DFT results

Q: What does r2SCAN give for monoclinic Fe$_3$CoPd$_4$ (C2/m)?
A: The site moments (Co) is 2.12 μB.

Task: estimate the r2SCAN+U result for monoclinic Na$_2$NpPuCl$_8$ (P2/m).
Answer: site moments (Np) -3.68 μB and site moments (Pu) 4.70 μB